{"formula": "Ga_Hf defect near the interface between amorphous HfO₂ and the amorphous InGa₃Zn₂O₈ beneath it", "case": "6.1 Å from interface 1 in a-HfO₂, coordinated by 7 O", "xc": "HSE06", "remark": "one site in one model; shallow levels aren't counted; includes a wider rearrangement of the stack; a charge that is stable in HSE06 wasn't tried in r2SCAN", "equilibrium charge state for E_F = E_VBM of a-InGa₃Zn₂O₈ [e]": 2, "most stable charge state when E_F lies at the CBM of a-InGa₃Zn₂O₈ [e]": -1}
{"formula": "amorphous indium gallium zinc oxide with an atomic ratio of In:Ga:Zn = 1:3:2", "case": "O atom (bonded to 1 In and 2 Ga; 3.80 Å from the defect) at interstitial H (charge +1; as a hydroxyl; nearest metals Zn at 2.3 Å, Ga at 2.3 Å, Zn at 2.8 Å, Ga at 2.9 Å and Ga at 3.0 Å)", "xc": "r2SCAN", "remark": "such values missed their lab check; a learned potential made the glass; includes a lasting rearrangement of the glass", "¹⁷O QCC (C_Q) [MHz]": 5.17, "quadrupolar asymmetry parameter η_Q": 0.01}
{"formula": "outward diffusion of N at the Al/Rh-terminated RhAl(110) surface", "case": "1.3 N atoms/nm², from its most stable site up to 2.15 Å deep to that on the surface", "xc": "RPBE + harmonic transition-state theory on rescaled rev-vdW-DF2 geometries and vibrations", "remark": "not checked against measurements", "log₁₀(k/s⁻¹) at 200 °C": 11.1, "log₁₀(k/s⁻¹) at 300 °C": 11.4, "log₁₀(k/s⁻¹) at 400 °C": 11.6}
{"formula": "the aqueous cleavage of the Si-O bond of Si(OSiH3)F2-OSiH3 (a cluster model of SiO2) by water", "case": "1 further explicit water, in pure water, associative path", "xc": "LC-ωPBE-D3(BJ)/SMD//B3LYP-D4", "remark": "this method missed its lab check", "Gibbs free energy change from the separated reactants to the product complex at 25 °C [kJ mol⁻¹]": 27.3}